At the r²SCAN+rVV10 level, a single Sb adatom on Ag(100) (remark: not checked against measurements) shows an adsorption energy from the free atom (negative if bound) of -3.211 eV.
According to r²SCAN ΔSCF on r²SCAN+rVV10 geometries, a C atom (bonded to H and 2 C) of intact adsorbed NiCp2 on clean (110) surface of RuAl (surface coverage 1.00 nm⁻²) (remark: its lab check passed, but had no case like this; partly dissociated, with a bond stretched by over 18%) has a core-level C 1s binding energy (from the Fermi level, calibrated to one measured line) of 283.54 eV.
At the LAK on r²SCAN geometries level, an O atom (bonded to 2 Ga and 1 Zn at 1.82 to 2.00 Å) in amorphous In-Ga-Zn oxide (In:Ga:Zn = 1:2:1) (defect-free, quenched sample 6) (remark: such values missed their lab check; a learned potential made the glass) shows a quadrupole coupling C_Q of ¹⁷O of 4.50 MHz.
According to RPBE on r²SCAN+rVV10 geometries, a shorted capacitor of polar (Pca21) ZrO2 (001) between W(110) electrodes (8 cation planes thick, bcc W strained to fit the film, abrupt single-domain model, polarization counted from cubic fluorite, with 1/2 H added for each outermost cation at its top interface, polarized away from the top interface) (remark: the same calculation in HSE06 missed its lab check) has an electron barrier (interface that the polarization points away from) of 1.35 eV, an electron barrier (interface that the polarization points toward) of 1.70 eV, a hole barrier (interface that the polarization points away from) of 2.60 eV and a hole barrier (interface that the polarization points toward) of 2.25 eV.
At the RPBE on rescaled rev-vdW-DF2 geometries level, Ag-for-Si substitution at one site 2.7 Å below the Si-terminated hexagonal MoSi2(10-11) surface (remark: the same calculation in rev-vdW-DF2 missed its lab check on pure metals) shows a substitution energy (Ag taken from solid Ag, Si returned to solid Si) of 2.37 eV and a segregation energy (from the like site 4.5 Å deep, negative if this site is favored) of -0.22 eV.
At the dielectric-dependent r²SCAN hybrid on r²SCAN geometries level, zinc on the gallium sublattice at a threading mixed dislocation with b = 1/3⟨11-23⟩ in gallium nitride (GaN) (space group P63mc) (b = (1/3)⟨11-23⟩, u = [0001], gliding on (1-100), lowest-energy core of those found, linear defect density 1/(10.4 Å)) (remark: the same calculation in r2SCAN missed its lab check in Si; may not be converged with the cell's size) shows a binding energy to the dislocation (positive if they attract, charge -1) of 0.78 eV.
According to HISS, an O vacancy near the interface of amorphous Al2O3 on bixbyite In2O3(001) (0.1 Å into the bixbyite In2O3 from interface 2, at a site bonded to 1 Al + 2 In) (remark: one site in one model; one charge is only metastable; the same calculation in HSE06 missed its lab check) has a transition level above valence band of bixbyite In2O3 (+2/+1) of 3.65 eV.
According to r2SCAN meta-GGA, a freestanding [100]-oriented nanowire, 1.06 nm in diameter, of intermetallic Os2Al3 (space group I4/mmm) (20 atoms per unit cell, composition Al12Os8, T = 300 K, transport along the wire axis) (remark: not checked against measurements; magnetic here, unlike the bulk, perhaps spuriously; functionals differ widely on its moments) has a ballistic conductance of 7.85 G₀, a ballistic conductance per cross-sectional area of 0.692 ×10¹⁵ S/m², a ratio to the bulk's ballistic conductance per area of 1.29, a ratio to the bulk's conductivity (at the same constant relaxation time) of 0.900 and a share of the ballistic conductance in the majority spin channel of 55 %.
According to HSE06 hybrid DFT, phosphorus occupying one sulfur site in a single layer of 2H-WS2 in vacuum with both in-plane lattice constants expanded by 4% (remark: such values missed their lab check) has a transition level above valence band (0/-1) of 0.56 eV, a transition level below conduction band (0/-1) of 0.82 eV and a transition level relative to the vacuum level (0/-1) of -5.33 eV.
According to harmonic transition-state theory on rev-vdW-DF2, the reaction Cu(hfac)(cod)* + O* → Cu(cod)* + CF3C(O)2CHC(CF3)O* on Cu(111) (cod: 1,5-cyclooctadiene, hfac: hexafluoroacetylacetonate) (remark: this method missed its lab check on barriers; the saddle is only one stage's, and another may be higher; a lower minimum lies just before the saddle; DFT didn't follow the whole path) has a log10 of the forward rate constant in s⁻¹ (200 °C, per site at unit coverages) of 13.0, a log10 of the forward rate constant in s⁻¹ (300 °C, per site at unit coverages) of 13.1 and a log10 of the forward rate constant in s⁻¹ (400 °C, per site at unit coverages) of 13.1.
According to r²SCAN+rVV10, the reaction O-W(NtBu)2(NMe2)* + N2H4 → O-W(NtBu)2(NHNH2)* + HNMe2 (co-reactant's ligand exchange; following O-H* + W(NtBu)2(NMe2)2 → O-W(NtBu)2(NMe2)* + HNMe2; the grafted W is bonded to one O of the surface) on OH-terminated α-cristobalite SiO2(101) with 4.9 OH nm⁻² as single silanols (slab area 1.63 nm² per cell) has a highest occupied level of the slab (before the step, relative to vacuum) of -5.58 eV, a lowest unoccupied level of the slab (before the step, relative to vacuum) of -1.39 eV and a change in the cell's outward dipole (at the transition state, from the surface before the step) of 0.25 e Å.
According to rev-vdW-DF2, the band of the antisymmetric Ru-C stretch of CH bonded to two C and two Ru (mixed with the antisymmetric Ru-C stretch of CH bonded to two C and Ru; one mode per cell) at the reacting site after the step RuCp2 → C10H9Ru* + H* (RuCp2 dissociates at a C-H bond of a ring) on bare Ru(0001) (1.0 nm² cell) (remark: such values missed their lab check in r2SCAN+rVV10; the product may have lower forms) has a harmonic wavenumber of 438 cm-1.
According to HSE06 hybrid DFT, P on Si's site next to a vacancy of N in β-Si3N4 (space group P63/m) (on the N site with 3 Si neighbours at a mean 1.74 Å, net spin 1 μB at charge -1 and 0 μB at charge -2) (remark: one charge is never the lowest (negative U); such energies were too low in their lab check) has a vertical emission energy if radiative (electron capture at charge -1) of 0.24 eV, a vertical photoionization energy (electron release from charge -2) of 2.95 eV, a vertical emission energy if radiative (hole capture at charge -2) of 2.82 eV and a vertical photoionization energy (hole release from charge -1) of 5.53 eV.
According to r2SCAN meta-GGA, the Ga-B pair (Ga_Mg–B_Mg) in magnesium oxide (MgO) (space group Fm-3m) (charge 0, atom: O with 1 B at 1.38 Å and 3 Mg at 2.02 to 2.25 Å, 1.4 Å from the defect) has a Bader charge of O (ground state) of -1.65 e and a change in the Bader charge of O (from the perfect crystal) of 0.02 e.
At the DD-r²SCAN level, a Hf-for-Al substitution (Hf_Al) in wurtzite AlN (total magnetization (μB): 1 for q = 0, 2 for q = -1) (remark: the spin is unsure; such barriers missed their lab check, and real ones can be far lower) shows a classical capture barrier from the configuration-coordinate curves (electron capture at charge 0) of 0.02 eV and a Marcus capture barrier (electron capture at charge 0) of 0.02 eV.
According to r2SCAN meta-GGA, the H-O pair (H_i–O_As) in zinc-blende GaAs (total magnetization (μB): 0 for q = +2, 1 for q = +1) (remark: one charge is never the lowest (negative U); such energies were too low in their lab check) has a vertical emission energy if radiative (electron capture at charge +2) of 0.17 eV and a vertical photoionization energy (hole release from charge +2) of 0.79 eV.